First-principles data

1. α-cristobalite SiO2(101) with 4.9 single silanols per nm², O atom (in C6H17HfN2O2; bonded to H, O and Hf; donating an H bond to O) of the adsorbed product of the step O-Hf(NEtMe)3* + H2O2 → O-Hf(NEtMe)2(OOH)* + HNEtMe (earlier: Hf(NEtMe)4 binds at O-H and loses NEtMe as HNEtMe), coverage 0.61 per nm²: PBEsol ΔSCF on r2SCAN+rVV10 geometries (remark: not checked against measurements; the product may have lower forms; less sure, as electrons probably drifted into a level that the hole pulls down) BE(O 1s) − BE(O 1s of O bonded to H and O in gaseous H2O2) -2.06 eV
2. amorphous Si3N4 with 4.3 NH2 and 4.3 NH per nm², N atom (bonded to 2 C and Zr, and to Si of the surface) of intact adsorbed ZrCp(NMe2)3, coverage 0.86 per nm²: r2SCAN ΔSCF on r2SCAN+rVV10 geometries (remark: not checked against measurements; one small patch, and a learned potential made the glass; the surface is metastable, as it has a lower form; partly dissociated, with a bond stretched by over 18%; a bond of the surface opens) nitrogen 1s binding energy minus that of nitrogen bonded to 2 carbon atoms and one zirconium atom in gaseous ZrCp(NMe2)3 0.53 eV, initial-state part of the N 1s shift (relative to N bonded to 2 C and Zr in gaseous ZrCp(NMe2)3) 1.33 eV, final-state (screening) part of the N 1s shift (relative to N bonded to 2 C and Zr in gaseous ZrCp(NMe2)3) -0.80 eV
3. Al0.67Sc0.33N (wurtzite), Zn content 8.33% and Si content 8.33% of cation sites, stress-free, one quasi-random Al24Sc16Si4Zn4N48 cell, single domain: r2SCAN+rVV10 (remark: not checked against measurements) e33 2.51 C/m², e31 -0.71 C/m², e15 -0.28 C/m², e31,f piezoelectric coefficient of a substrate-clamped film -2.31 C/m²
4. c-Si, vacancy–Li complex (V_Si–Li_i), charge +1, spin 1, about Cs symmetry, nucleus: Si with 3 Si at 2.35 to 2.36 Å, 3.97 Å from the atom with the most spin: HSE06 integrated spin magnetization in the atom's Voronoi volume -0.162 electrons, spin-up minus spin-down s occupation in the atom's PAW sphere -0.005 electrons, local p-channel spin population (PAW-sphere projection) -0.061 electrons, d-orbital spin population in the atom's PAW sphere 0.002 electrons
5. reaction ZrClI(g) → ZrCl(g) + I(g): B2GP-PLYP-D3(BJ)//ωB97X-D3(BJ) (remark: not checked against measurements; a ground state's spin is unsure) D_0 4.09 eV
6. gas-phase dissociation n-C6H14 → nPr + nPr, parent molecule: hexane: r2SCAN-D4//ωB97X-D3(BJ) (remark: not checked against measurements) D_0 3.32 eV
7. amorphous In-Ga-Zn oxide (In:Ga:Zn = 1:1:2), O atom (bonded to 2 In, 1 Ga and 1 Zn; 3.23 Å from the defect) at interstitial H (charge +1; as a hydroxyl; nearest metals Ga at 2.4 Å, Zn at 2.6 Å, Zn at 2.8 Å, Ga at 2.8 Å and In at 3.0 Å): r²SCAN (remark: such values missed their lab check; a learned potential made the glass) ¹⁷O QCC (C_Q) 2.15 MHz, EFG asymmetry parameter η 0.40
8. 4H-SiC, native Si interstitial (Si_i), net spin 0 μB at charge +4 and 1 μB at charge +3, in a metastable form at charge +3: HISS (remark: one charge is never the lowest (negative U); an unsure charge correction; such values missed their lab check) vertical photoluminescence energy for electron capture at charge +4 1.17 eV, vertical absorption energy for exciting an electron from the defect at charge +3 to the conduction band 1.82 eV, photon energy of vertical emission on hole capture at charge +3, if radiative 1.86 eV, vertical photoionization energy for hole emission from charge state +4 2.51 eV
9. gas-phase reaction PbBr2 → PbBr + Br: a collision-limit estimate on CCSD(T)//PBE0-D3(BJ) (remark: not checked against measurements; spin-orbit coupling is treated only roughly) log10 of the upper-bound first-order rate constant (s⁻¹) in the high-pressure limit at 200 °C -14.5, log10 of the upper-bound first-order rate constant (s⁻¹) in the high-pressure limit at 300 °C -9.2, log10 of the upper-bound first-order rate constant (s⁻¹) in the high-pressure limit at 400 °C -5.5
10. antipolar orthorhombic (Pbca) Hf0.5Zr0.5O2 with La on 12.5% of the cation sites and Nb on 12.5% of the cation sites, stress-free, one quasi-random Hf12Zr12La4Nb4O64 cell: LDA (remark: not checked against measurements) relative energy (polar Pca2_1 phase = 0) -5.4 meV per formula unit
11. aminated m-HfO2(001) (3.8 bridging NH2/nm², 3.8 bridging OH/nm²), etch step *Hf + *OH + HCl(g) + H2O(g) → *Hf-Cl + H2O(g) + H2O(g) (HCl turning OH into H2O, with H2O as the proton's relay), 1.06 nm² cell: r2SCAN+rVV10 (remark: the surface is metastable, as it has a lower form) TS Bader partial charge on the reacting Cl atom -0.62 e
12. amorphous InZnO_x (In/Zn = 1/1), O atom (bonded to 1 In and 2 Zn at 1.96 to 2.03 Å), defect-free, quenched sample 1: HSE06 on r2SCAN geometries (remark: such values missed their lab check; a learned potential made the glass; the sign means little, as η is near 1) ¹⁷O QCC (C_Q) 3.04 MHz
13. the reaction CH2C(O)CHC(CH)O* + O* → CH2C(O)CHC(C)O* + OH* on Rh(211): optB88-vdW//rev-vdW-DF2 (remark: the same calculation in rev-vdW-DF2 missed its lab check) activation barrier with respect to the separately adsorbed reactants 1.49 eV
14. amorphous InZnO_x (In/Zn = 1/3), O atom (bonded to 3 In and 1 Zn; 3.77 Å from the defect) at an O vacancy holding one H (charge -1; as H on metal; the missing O was bonded to 3 In and 1 Zn; nearest metals In at 1.7 Å, Zn at 2.0 Å, Zn at 2.2 Å, Zn at 2.7 Å and Zn at 3.0 Å): r²SCAN (remark: not checked against measurements; a learned potential made the glass; it may ionize in a larger cell; metals trap two of the electrons, and in HSE06 such forms are almost never as stable as charge +1; without the cell's charged background, about 0.2 eV higher per unit of positive charge; with the core hole its sign may differ) O 1s binding energy shift in the initial-state approximation, relative to the O mean in the pristine film 0.12 eV, initial-state O 1s core-level binding energy shift relative to the same atom in the defect-free structure 0.15 eV
15. aluminum and tantalum co-doped ZrO2, monoclinic P21/c polymorph, 6.25% and 6.25% of cation sites respectively, stress-free, one quasi-random Zr28Al2Ta2O64 cell: HSE06 on r2SCAN+rVV10 geometries (remark: not checked against measurements) HOMO energy relative to the polar Pca2_1 phase, anion-aligned 0.02 eV, CBM position referenced to the CBM of the polar Pca21 phase, using anion alignment -0.19 eV
16. Mo vacancy in a stack of amorphous Al2O3 between Mo(110) electrodes with 6.2 more O per nm², in the electrode's outer plane at interface 1, at a site bonded to 6 Mo + 3 O, 8.9×10¹³ per cm²: r²SCAN (remark: one site in one model) d_min(O–Mo) across the vacancy 2.06 angstrom